Simulation summary

In the lab, HBO2 (metaborite, P-43n) shows a density of 2.49 g/cm³ (calculated from X-ray cell). We ran r2SCAN on HBO2 in P1, triclinic and found that its volumetric mass density is 2.62 g cm⁻³ and its atomization energy per atom is 5.50 eV per atom.
We ran r²SCAN+rVV10 on Ba4PtTe in R-3m and found that its volumetric mass density is 4.95 g cm⁻³, its E_hull (compound itself excluded from the hull) is 93 meV per atom, its atomization energy per atom is 3.89 eV per atom and its electronic DOS g(E_F) is 0.72 per eV per atom.